Simulation summary

When a surface Co atom (bonded to 9 Co, and to Cl and Mo of the adsorbate; 0.3 Å above the adsorbate-free surface's top heavy atom) beside the adsorbed product of the step MoO2Cl* → MoO2* + Cl* (earlier: MoO2Cl2 dissociates at its bond to Cl) on bare Co(0001) (coverage 1.19 per nm²) is calculated with PBEsol ΔSCF on r²SCAN+rVV10 geometries (remark: its lab check passed, but had no case like this; the product may have lower forms; about the mean of a spin-split line), the Co 2p3/2 CLS relative to the substrate component is -0.20 eV.
When a surface Co atom (bonded to 7 Si, and to O of the adsorbate; 0.5 Å below the adsorbate-free surface's top heavy atom; one of 2 alike) beside intact adsorbed O3 on bare CoSi2(111), ending in a Si-Co-Si trilayer (coverage 0.91 per nm²) is calculated with r²SCAN ΔSCF on r²SCAN+rVV10 geometries (remark: its lab check passed, but had no case like this; at best metastable, as a reacted form is lower), the Co 2p3/2 CLS relative to the substrate component is -0.23 eV, the Co 2p3/2 CLS in the initial-state approximation, relative to the substrate peak is 0.01 eV and the core-hole screening contribution to the Co 2p3/2 BE shift relative to the substrate signal is -0.24 eV.